diffusion of the pair of substitutional Zn and a vacancy on Si sites along the coincidence interface of tetragonal MoSi2(110) with Ti-terminated TiN(111) (near-coincidence 4:9 cell, rotated through 0.1°, TiN layer under 0.9% and 0.6% in-plane strain) was studied in r2SCAN (remark: this method missed its lab check; an idealized interface; may be too low, as the bulk's cell is small), where its migration barrier in the easiest direction minus the bulk's, plus the segregation energy equals -0.45 eV.

Within r2SCAN, diffusion of the Si self-interstitial along the (112)[1-10] symmetric tilt grain boundary in C11b WSi2 (remark: not checked against measurements) is found to have a migration barrier in the easiest direction minus the bulk's, plus the segregation energy of -3.60 eV.

Within RPBE+D4, diffusion of the pair of substitutional S and a vacancy on Si sites along the coincidence interface of tetragonal MoSi2(110) with two sheets of graphene (matched at 4:13 surface cells, rotated by 13.9°, graphene strained by 2.1% and 1.8%) (remark: the same calculation in r2SCAN missed its lab check; an idealized interface; may be too low, as the bulk's cell is small) is found to have a migration barrier in the easiest direction minus the bulk's, plus the segregation energy of -2.86 eV.

Within r2SCAN, diffusion of the Si vacancy along the (114)[1-10] symmetric tilt grain boundary in C11b MoSi2 (remark: not checked against measurements) is found to have a migration barrier in the easiest direction minus the bulk's, plus the segregation energy of -2.20 eV.